According to PBEsol, Re$_{6}$CdGeC$_{2}$ in P4/mmm, tetragonal has an enthalpy of formation of 0.54 eV atom⁻¹. According to PBE, Li$_{4}$WO$_{4}$ in I4/m, tetragonal has an enthalpy of formation of -1.97 eV atom⁻¹. According to r2SCAN, Pb$_{2}$ZrNbO$_{6}$ in P4/mmm, tetragonal (started as Pmmm) has an enthalpy of formation of -2.45 eV atom⁻¹. At the r2SCAN+rVV10 level, ordered In0.25Ga0.25Al0.5N in P3m1 (remark: doubtful: it includes the strain energy of another functional's geometry) shows an enthalpy of formation of -1.01 eV atom⁻¹. According to PBEsol, YIn$_{3}$O$_{6}$ in R3, rhombohedral has an enthalpy of formation of -2.14 eV atom⁻¹. According to PBE+D3(BJ), Zn$_{4}$S$_{2}$SeTe in P3m1, trigonal (remark: doubtful: it includes the strain energy of another functional's geometry) has an enthalpy of formation of -0.64 eV atom⁻¹. According to PBE, LaAlO$_{3}$ in Imma, orthorhombic has an enthalpy of formation of -3.32 eV atom⁻¹. In the lab, LaAlO3 (perovskite, R-3c) shows a formation enthalpy of -1801.6 kJ/mol, or -3.7345 eV/atom (298 K). According to PBE, KYMo$_{2}$O$_{6}$ in P$\bar{6}$m2, hexagonal has an enthalpy of formation of -1.88 eV atom⁻¹. At the MACE-MPA-0 (machine-learned potential) level, cubic double perovskite Sr$_{2}$GaSbO$_{6}$ shows an enthalpy of formation of -2.37 eV atom⁻¹. At the PBEsol level, CuGe$_{2}$ in I4/mmm, tetragonal shows an enthalpy of formation of 0.24 eV atom⁻¹. According to PBE, NbBi in I4$_{1}$md, tetragonal has an enthalpy of formation of 0.29 eV atom⁻¹. According to PBE, CsKMoF$_{6}$ in F$\bar{4}$3m, cubic (remark: doubtful: it includes the strain energy of another functional's geometry) has an enthalpy of formation of -2.63 eV atom⁻¹.